Simulation summary

double perovskite Sr2CuWO6 (001) surface, terminated by half a layer of Sr, with O beneath, from the bulk band edges by DFT (r2SCAN) -> valence band maximum below the vacuum level 3.06 eV
CuAu-ordered Ga0.5Al0.5N (112) surface (P-4m2), GaAlN2-terminated, with GaAlN2 beneath, from the bulk band edges by hybrid DFT (HSE06) -> valence band maximum below the vacuum level 6.67 eV